{"compound": "ZrN", "space_group": "Fm-3m, no. 225", "system": "under [211] uniaxial tensile stress", "method": "DFT-r2SCAN", "interatomic distance of the most elongated Zr-N neighbor pair at 0% strain in tension [Å]": 2.293, "interatomic distance of the most elongated Zr-N neighbor pair at 1% strain in tension [Å]": 2.303, "interatomic distance of the most elongated Zr-N neighbor pair at 2.5% strain in tension [Å]": 2.320, "interatomic distance of the most elongated Zr-N neighbor pair at 5% strain in tension [Å]": 2.350, "interatomic distance of the most elongated Zr-N neighbor pair at 7.5% strain in tension [Å]": 2.385, "interatomic distance of the most elongated Zr-N neighbor pair at 10% strain in tension [Å]": 2.426}